r2SCAN run on Al4PAs2Sb [I-4] finished: effective mass of electrons = 0.29 mₑ
r2SCAN run on Ca2ZnO3 (calcium zinc oxide) [#62] finished: effective mass of electrons = 0.39 mₑ
mBEEF run on Ba2CdF6 (barium cadmium fluoride) [#164] finished: effective mass of electrons = 0.63 mₑ
r2SCAN-L run on Ca3Sn2PbTe6 (calcium tin lead telluride) [#12] finished: effective mass of electrons = 0.15 mₑ
rVV10 run on CdAu2F8 (cadmium gold fluoride) [#12] (remark: doubtful) finished: effective mass of electrons = 1.50 mₑ
r2SCAN run on AgHfPO5 [C2/c] finished: effective mass of electrons = 0.52 mₑ
r2SCAN run on LiCd2GaTe4 (lithium cadmium gallium telluride) [#121] finished: effective mass of electrons = 0.16 mₑ
rMGGAC run on Fr6Te2SeS [#143] (remark: doubtful) finished: effective mass of electrons = 0.67 mₑ
LDA run on YCO3F [#189] finished: effective mass of electrons = 1.71 mₑ
vdW-DF3-opt2 run on ZnCd2HgS3Se [#6] (remark: doubtful: the gap is so narrow that the bands may be inverted) finished: effective mass of electrons = 0.05 mₑ
PBEsol run on MgZnGe2O6 [#15] finished: effective mass of electrons = 0.31 mₑ
PBEsol run on Ti2GeO6 [#162] finished: effective mass of electrons = 0.77 mₑ